First-principles data

With PBEsol, we obtain for a Co_Ni center in Ni3Sc3Mg2 in P6_3/mcm (1 in 12) a ΔE_sub of 0.51 eV.